Computed values

With PBEsol + harmonic transition-state theory on rescaled r2SCAN geometries and vibrations, we obtain for Cl hopping between interstitial positions in niobium diboride (P6/mmm) (slowest diffusion direction, parallel to the (001) plane) (remark: not checked against measurements; the real crystal is probably full of vacancies, unlike this ideal one; the small cell strains the interstitial, raising its energy; the small cell strains the saddle, raising its energy; most of the impurity would be trapped at vacancies, so a measured diffusivity would be lower) a log10 of the diffusivity in m²/s (100 °C) of -18.7, a log10 of the diffusivity in m²/s (400 °C) of -13.1, a log10 of the diffusivity in m²/s (800 °C) of -10.5, an activation energy of diffusion (Arrhenius slope at 400 °C) of 0.93 eV and a log10 of the diffusion prefactor D0 in m²/s (400 °C) of -6.2.

With DD-PBE0 on HSE06 geometries, we obtain for vanadium substituting for Si adjacent to Cl substituting for C in 4H-silicon carbide (4H polytype, charge +2, spin 1, on the quasi-cubic site of C and the quasi-cubic site of Si, about C3v symmetry, nucleus: Si with 4 C at 1.85 to 1.93 Å, 2.68 Å from the atom with the most spin, mean of 3 alike) (remark: the isotropic part lacks core polarization) an isotropic ²⁹Si hyperfine coupling a of -17.5 MHz and an axial ²⁹Si hyperfine coupling b (A∥ = a + 2b) of -0.79 MHz.

With r2SCAN+rVV10, we obtain for Ge(111):H with one H on every top-layer Ge atom, plus 3.2 adsorbed H per nm² (in-plane supercell area: 1.25 nm2) (remark: a rebuilt layer, which a real surface needn't reach) a mean Bader charge before the modification (lifted surface Ge bonded to 1 H of the added atoms) of 0.31 e and a mean Bader charge after the modification (lifted surface Ge bonded to 1 H of the added atoms) of 0.97 e.

Calculations on the Cd_Pt defect in platinum dialuminide (Fm-3m) with optB86b-vdW on r2SCAN geometries (remark: not checked against measurements) yield a solution energy (against bulk Cd and bulk Pt) of 3.14 eV.

Calculations on the reaction H2* + O* → OH* + H* on Ru(10-15) precovered with 8.9 O per nm² (periodic surface cell of 1.35 square nanometres) with RPBE//rev-vdW-DF2 (remark: not checked against measurements; the layer rearranges into a higher form than its reference, and a lower one may exist; the search may have missed a lower arrangement of the layer) yield a reaction energy (each species adsorbed separately) of -0.89 eV.

Calculations on thermal atomic layer deposition of rhodium from Rh(cod)Cp and O3 on the Rh(100) surface (doses: 10 Pa for 2 s then 100 Pa for 10 s, with 5 s purges, cod: 1,5-cyclooctadiene) with a mean-field microkinetic model on RPBE//rev-vdW-DF2 (worse than guessing on published processes) (remark: this model missed its lab check; the model has no sink for the precursor's carbon, so any that stays limits growth; saturation is unsure, as dense layers rebuild the surface; etching; that may be false, as this functional puts deposition too far uphill; the outcome rests on a by-product's vapour pressure, which is very unsure; etching may be this functional's error) yield a net Rh growth per cycle (400 °C) of -2.5 atoms/nm².

With PBEsol, we obtain for polar orthorhombic (Pca21) Hf0.5Zr0.5O2 with Ce on 12.5% of the cation sites (epitaxial constraint: polar phase (001), biaxial strain +2%, orientation of lowest energy for this phase, 1 SQS, Hf14Zr14Ce4O64) (remark: not checked against measurements) a shortest edge of the pseudocubic cell of 5.024 Å, a middle edge of the pseudocubic cell of 5.189 Å and a longest edge of the pseudocubic cell of 5.383 Å.

With r2SCAN, we obtain for potassium impurity atoms dissolved in titanium diboride (P6/mmm) (rich limits from the elemental reference phases or the onset of spontaneous vacancy formation, neglecting secondary compound phases) (remark: this method missed its lab check; may not be converged with the cell's size; this route is in doubt) an equilibrium activation energy of diffusion by Ti vacancies, from its most stable site (Ti-rich) of 10.56 eV and an equilibrium activation energy of diffusion by Ti vacancies, from its most stable site (B-rich) of 7.19 eV.